Calculated properties

ordered Zn0.5Cd1.5OS [C2]
functional: HSE06
avg. distance from Cd to its 2 NNs: 2.219 Å
avg. distance from Zn to its 2 NNs: 1.979 Å